Calculated properties

PET-MAD-S 1.6 (machine-learned potential) gives SnBa4H10 (I4/m, tetragonal) (remark: without LO-TO splitting) an ω_max(Γ) of 961 cm^-1. PBEsol gives Sc2SbSe (Pmmn, orthorhombic) (remark: without LO-TO splitting) an ω_max(Γ) of 275 cm^-1. PET-OMAD-S (machine-learned potential) predicts that NaCsBr2 (P4/nmm, tetragonal) (remark: without LO-TO splitting) has an ω_max(Γ) of 201 cm^-1. PBEsol predicts that AgFr4Br3 (Cmmm, orthorhombic) (remark: without LO-TO splitting) has an ω_max(Γ) of 77 cm^-1.